Calculated properties

[PBE] CePt3Al2 in P6/mmm: ρ_calc = 11.87 g cm⁻³, energy above the convex hull of competing phases = 27 meV/atom, cohesive energy (E_coh) = 5.68 eV per atom, N(E_F) = 1.25 per eV per atom
[PBE] rhombohedral Ba₃V₂S₈ in R3̄m, spin-unpolarized: ρ_calc = 3.70 g cm⁻³, cohesive energy (E_coh) = 4.61 eV per atom
[r²SCAN] MgBeH4 in I41/amd: ρ_calc = 1.26 g cm⁻³, cohesive energy (E_coh) = 2.65 eV per atom
[PBE] trigonal Os₅ZnB₄ in P3m1: ρ_calc = 15.59 g cm⁻³, energy above the convex hull of competing phases = 26 meV/atom, cohesive energy (E_coh) = 6.98 eV per atom, N(E_F) = 0.28 per eV per atom
[r2SCAN+rVV10] hexagonal NaNbS₂ in P6̄m2: ρ_calc = 4.21 g cm⁻³, energy above the convex hull of competing phases = 24 meV/atom, cohesive energy (E_coh) = 4.94 eV per atom
[r2SCAN+rVV10] orthorhombic Na₂AgAs in Cmcm: ρ_calc = 4.26 g cm⁻³, energy above the convex hull of competing phases = -50 meV/atom, cohesive energy (E_coh) = 2.57 eV per atom
[r²SCAN] Ca5Sn3 in I4/mcm: ρ_calc = 3.76 g cm⁻³, energy above the convex hull of competing phases = 40 meV/atom, cohesive energy (E_coh) = 3.25 eV per atom, N(E_F) = 0.74 per eV per atom
[rev-vdW-DF2] rhombohedral LiSn₂As₂ in R3̄m: ρ_calc = 5.35 g cm⁻³, energy above the convex hull of competing phases = 50 meV/atom, N(E_F) = 0.44 per eV per atom
[PBE] trigonal BaCa₂Br₆ in P3̄1m: ρ_calc = 3.05 g cm⁻³, energy above the convex hull of competing phases = 36 meV/atom, cohesive energy (E_coh) = 3.65 eV per atom
[r²SCAN] MoN2 in P63/mmc: ρ_calc = 7.27 g cm⁻³, cohesive energy (E_coh) = 5.48 eV per atom
[PBE] rhombohedral ScInF₆ in R3̄: ρ_calc = 3.30 g cm⁻³, energy above the convex hull of competing phases = 0 meV/atom, cohesive energy (E_coh) = 4.90 eV per atom
[r²SCAN] orthorhombic TaMnCo₂B₆ in Amm2, spin-unpolarized: ρ_calc = 8.62 g cm⁻³, cohesive energy (E_coh) = 6.09 eV per atom, N(E_F) = 0.595 per eV per atom
[r2SCAN+rVV10] triclinic CsAlTi₂O₆ in P1̄: ρ_calc = 4.22 g cm⁻³, cohesive energy (E_coh) = 6.35 eV per atom
[PBE] tetragonal potassium barium phosphate in I4̄: ρ_calc = 3.44 g cm⁻³, energy above the convex hull of competing phases = 194 meV/atom, cohesive energy (E_coh) = 5.13 eV per atom [expt.: KBaPO4 (Pnma): density 4.14 g/cm³ (Eu-doped)]
[r²SCAN] monoclinic LiLuO₂ in P2₁/c: ρ_calc = 8.49 g cm⁻³, energy above the convex hull of competing phases = 41 meV/atom, cohesive energy (E_coh) = 6.00 eV per atom
[r2SCAN+rVV10] KVOF3 in Cm: ρ_calc = 3.06 g cm⁻³, energy above the convex hull of competing phases = 45 meV/atom, cohesive energy (E_coh) = 4.98 eV per atom
[PBE] orthorhombic PdSn₄ in Ccce: ρ_calc = 7.75 g cm⁻³, energy above the convex hull of competing phases = -3 meV/atom, cohesive energy (E_coh) = 3.51 eV per atom, N(E_F) = 0.37 per eV per atom
[r2SCAN+U] triclinic V₂F₉ in P1: ρ_calc = 3.20 g cm⁻³, energy above the convex hull of competing phases = 29 meV/atom
[r²SCAN] tetragonal NaRhSb in P4/nmm: ρ_calc = 6.16 g cm⁻³, energy above the convex hull of competing phases = -16 meV/atom, cohesive energy (E_coh) = 3.53 eV per atom, N(E_F) = 0.62 per eV per atom
[r²SCAN] orthorhombic Cr₂Ni₃B₆ in Amm2: ρ_calc = 6.56 g cm⁻³, energy above the convex hull of competing phases = 37 meV/atom, cohesive energy (E_coh) = 5.56 eV per atom, N(E_F) = 0.36 per eV per atom
[r²SCAN] tetragonal Ag₂CdO₄ in I4₁/a: ρ_calc = 7.52 g cm⁻³, energy above the convex hull of competing phases = -17 meV/atom, cohesive energy (E_coh) = 3.05 eV per atom
[r2SCAN+U] Y2MnInO6 in Pmc21: ρ_calc = 5.55 g cm⁻³, energy above the convex hull of competing phases = 13 meV/atom
[PBE] orthorhombic lutetium tantalate in Cmcm: ρ_calc = 7.19 g cm⁻³, energy above the convex hull of competing phases = 127 meV/atom, cohesive energy (E_coh) = 7.22 eV per atom [expt.: LuTaO4 (phase not stated): density 9.75 g/cm³]
[r2SCAN+rVV10] orthorhombic Li₂Tl₂GeTe₄ in Fmm2: ρ_calc = 6.39 g cm⁻³, energy above the convex hull of competing phases = 21 meV/atom, cohesive energy (E_coh) = 2.98 eV per atom